DFT results

Compound  Space group  Case  Functional  Result  experiment
Mo2OsTe4  P-1  -  DFT-r2SCAN  hole mass (harmonic mean over directions) 0.564 m_e  -
Ca3Ga2O6  I4/mmm  -1% [100] uniaxial strain  DFT-r2SCAN  onset of strong absorption (10 per μm) 4.999 eV; reflectance at 589 nm 10.75 %; refractive index at 589 nm 1.976; extinction coefficient at 589 nm 0.000; refractive index at 193 nm 2.367; extinction coefficient at 193 nm 0.513  -
H6NaPrRu  P4_2/mmc  -  DFT-HSE06  magnetic moment 0.22 μB per atom  -
MgPb3SnSe5  R3m  on the lattice of MgPb3SnS5  DFT-r2SCAN  mean distance to the nearest neighbour 2.865 Å; mean distance from the Se site to its 6 nearest neighbours 2.904 Å  -
PbZnSnS3  P3m1  on the lattice of PbCdSnS3  N12-SX  calculated band gap 0.87 eV  -
AsB4N3  Amm2  -  SCAN  density of states within about 0.2 eV of the Fermi level 0.013 states/eV per atom  -
BaFS2Sb  P2_1/c  -  HSE06+D3(BJ)  calculated smallest direct gap 2.673 eV  -
AuPSr  P-6m2  -  DFT-PBEsol  volume 22.5 Å³ per atom  -
AlCo4GeTi2  P4/mmm  -  DFT-PBEsol  magnetic moment 0.25 μB per atom  -
MnSn6  Cmcm  -  mBEEF  density of states within about 0.4 eV of the Fermi level 0.542 states/eV per atom; spin polarisation near the Fermi level -9.92 %; largest spin moment on one atom 3.780 μB  -
Cu2IrSc4Zn  R-3m  -  BEEF-vdW  formation energy -0.52 eV per atom  -
MgSn2Y3  P4/mmm  constrained to the MgY3Ga2 lattice  DFT-r2SCAN  calculated band gap 0.00 eV  -
Al5Cu3NiRh  P4mm  under biaxial strain of -2% in the (100) plane  DFT-r2SCAN  density of states within about 0.2 eV of the Fermi level 0.265 states/eV per atom; energy relative to the unstrained cell 4.709 meV/atom; mean in-plane stress, positive in tension -2.917 GPa  -
AlRh2Ta  P4/mmm  -1% [110] uniaxial strain  DFT-HSE06  volume 14.2 Å³ per atom  -
TaWAl10  P312  -  DFT-r2SCAN  volume 15.5 Å³ per atom  -
Fe5Ga2Ge  I4/mmm  constrained to the Fe5Si2Ge lattice  DFT-PBEsol  magnetic moment 0.43 μB per atom  -
Nb2CSe2  P-3m1  -  RPA@r2SCAN  formation energy -0.89 eV per atom  -
Ag3TlZrS4  P-43m  -  LAK  electron effective mass 0.70 electron masses  -
Mg2MnSe3  Imm2  -  DFT-PBEsol  volume 25.5 Å³ per atom  -
Mn6ZnGe  P-6m2  -  PET-OMat-S (machine-learned potential)  formation energy 0.00 eV per atom  -
GeInTe3  R-3  under biaxial strain of -1.5% in the (0001) plane  rev-vdW-DF2  energy relative to the unstrained cell 3.952 meV/atom; mean in-plane stress, positive in tension -1.310 GPa  -
Sr4CaTe5  R-3m  on the lattice of Ba4CaTe5  DFT-r2SCAN  electron effective mass 0.40 electron masses  -
Mn6O  P-31m  -1.5% [11-20] uniaxial strain  DFT-r2SCAN  mean transverse strain 0.492 %  -
CuMg4Pd3  Cmmm  -  DFT-r2SCAN  density of states within about 0.4 eV of the Fermi level 0.338 states/eV per atom; energy relative to the I4/mmm order -0.089 meV/atom  -
C6H8N2O2  P21/c  +2.4% biaxial strain in the (001) plane, other dimensions held  HSE06+D3(BJ)  calculated band gap 3.28 eV  -
CoCu15  P-6m2  -  SevenNet-0 (machine-learned potential)  shear modulus (Hill average) 41.37 GPa; Young's modulus (Hill average) 113.2 GPa; elastic constant C11 193.7 GPa; elastic constant C12 117.1 GPa; elastic constant C13 108.7 GPa; elastic constant C33 228.3 GPa  -
Al3Co4Ir4Rh  P2/m  -  DFT-HSE06  magnetic moment 0.91 μB per atom  -
Fe4Ga3Zn  R-3m  -2.4% [1-100] uniaxial strain, lateral dimensions fixed  HISS  calculated band gap 0.00 eV  -
HgCl2  Pnma  +4.5% biaxial strain in the (100) plane, other dimensions held  DFT (LDA)  calculated band gap 2.86 eV  unstrained HgCl2 (Pnma): band gap 4.4 eV
Ge7Si  Cm  +2.25% [100] uniaxial strain, lateral dimensions fixed  rSCAN  calculated band gap 0.31 eV  -
CdZnTe2  Pna21  -3.6% uniaxial strain along [001]  DFT-PBEsol  hole mass (harmonic mean over directions) 0.177 m_e; energy relative to the unstrained cell 9.042 meV/atom; uniaxial stress, positive in tension -2.529 GPa  -
In2Te  P63/mmc  -  r2SCAN-L  volume 32.7 Å³ per atom  -